Formula; Symmetry; Theory; Result; lab value
monoclinic Co₂O₃; C2/m, No. 12; r2SCAN+U; "density 5.66 g/cm³; energy above competing phases 115 meV/atom"; Co2O3 (hexagonal): density = 5.18 g/cm³
orthorhombic VSc₂CoN₄; Pmn2₁, No. 31; r²SCAN; "density 5.29 g/cm³; cohesive energy 5.86 eV/atom; states at Fermi level 0.161 per eV per atom"; -
W3SiN5; C2/m; r²SCAN; "density 11.33 g/cm³; energy above competing phases 62 meV/atom; cohesive energy 6.52 eV/atom; states at Fermi level 0.14 per eV per atom"; -
LaZnO2; Pmm2; r²SCAN; "density 6.54 g/cm³; energy above competing phases 91 meV/atom; cohesive energy 5.39 eV/atom; states at Fermi level 0.04 per eV per atom"; -
tetragonal ThCu₂O₄; P4₂/nnm, No. 134; r2SCAN+U; "density 8.06 g/cm³; energy above competing phases 182 meV/atom"; -
monoclinic Ti₂Y₂O₇; P2₁, No. 4; r²SCAN; "density 4.98 g/cm³; energy above competing phases -19 meV/atom; cohesive energy 7.06 eV/atom"; Ti2Y2O7 (Fd-3m): density = 5030 kg/m³
tetragonal AuYF₆; P4/mnc, No. 128; r2SCAN+rVV10; "density 5.87 g/cm³; energy above competing phases 19 meV/atom; cohesive energy 4.52 eV/atom"; -
rhombohedral WIrO₆; R3̄, No. 148; r2SCAN+U; "density 7.58 g/cm³; energy above competing phases 97 meV/atom; states at Fermi level 0.14 per eV per atom"; -
monoclinic Hf₂SrBaN₄; P2₁, No. 4; r²SCAN; "density 6.70 g/cm³; energy above competing phases 127 meV/atom; cohesive energy 5.93 eV/atom"; -
triclinic TiFeB₂O₆; P1̄, No. 2; r2SCAN+U; "density 3.58 g/cm³; energy above competing phases 50 meV/atom"; -
monoclinic TaMg₄N₄; C2, No. 5; r²SCAN; "density 5.22 g/cm³; energy above competing phases 47 meV/atom; cohesive energy 4.86 eV/atom; states at Fermi level 0.07 per eV per atom"; -
CaHfO; P-3m1; r²SCAN; "density 7.73 g/cm³; energy above competing phases 48 meV/atom; cohesive energy 5.86 eV/atom; states at Fermi level 0.24 per eV per atom"; -